Simulation summary

| Compound | Symmetry | Theory | Mean E_vac for a set of vacancies [eV] |
|---|---|---|---|
| Hf3Ni4Si4 | Immm | r2SCAN | 2.05 |